compound, space group, case, functional, remark, result
gaseous Ag(CNMe), -, name: (methyl isocyanide)silver, CCSD(T)//ωB97X-D3(BJ), not checked against measurements, IE_v 5.69 eV; adiabatic ionization potential 5.42 eV; vertical electron affinity (VEA) 0.25 eV; EA_ad (anion is a loosely bound fragment complex) 1.48 eV; anion vertical detachment energy (anion consists of loosely bound fragments) 1.74 eV
H/Si(111) at a coverage of one H on every top-layer Si atom, -, "etch step (*Si)3SiBr + HBr(g) → (*Si)2SiBr2 + *SiH (HBr breaking the Si-Si back bond), 1.15 nm² slab model", r²SCAN+rVV10, "its k-points omit Γ, so the gap may be too wide", E_HOMO − E_vac of the slab before reaction -5.25 eV; LUMO level of the slab before the etch step (E_vac = 0) -3.82 eV
reaction Ru(cymene)(chd)* → Ru(cyclo[C(CH(CH2)(CH3))CHCHC(CH3)CHCH])(chd)* + H* on Ru(10-15), -, "chd: 1,3-cyclohexadiene, cymene: p-cymene", r²SCAN+rVV10//rev-vdW-DF2, this method puts whole depositions too far uphill, ΔrE for separately adsorbed species -0.01 eV
β-Si3N4, P63/m, "As on Si's site, charge 0, spin 1/2, about Cs symmetry, nucleus: N with 2 Si at 1.68 to 1.71 Å and 1 As at 1.93 Å, 1.93 Å from the atom with the most spin, mean of 2 alike", DD-PBE0 on HSE06 geometries, this charge is never the stable one, a_iso(¹⁴N) 92.0 MHz; ¹⁴N anisotropic hyperfine constant b (A∥ = a + 2b) 11.0 MHz; ¹⁴N nuclear quadrupole coupling constant -2.52 MHz; net unpaired spin inside the atomic Voronoi polyhedron 0.224 electrons